compound, space group, system, theory, calculated smallest direct gap [eV]
Y2C3N6, C2/m, -, optB86b-vdW, 2.600
C5H7N11O6, P-1, at 0.5 GPa, DD-PBE0, 4.397